According to rev-vdW-DF2, atomic C adsorbed on Si/Ti-terminated C54-TiSi2(131) (axes a < b < c) (remark: the surface itself rearranges) has a shortest interfacial C–Si bond, adsorbate C to surface Si of 1.80 angstrom and a shortest interfacial C–Ti bond, adsorbate C to surface Ti of 2.15 angstrom.